Simulation summary

According to HSE06, orthorhombic CoFeB2 in Imm2, #44 (remark: doubtful: a missing or small moment may come from starting with too little spin, or none) has a density of electronic states g(E) within roughly 0.2 eV on either side of the Fermi level of 0.186 states/eV per atom and a mean carrier speed at the Fermi energy of 5.224 10⁵ m/s.
According to optB88-vdW, rhombohedral PdNb2C in R-3m, #166 has a density of electronic states g(E) within roughly 0.2 eV on either side of the Fermi level of 0.700 states/eV per atom and a mean carrier speed at the Fermi energy of 3.980 10⁵ m/s.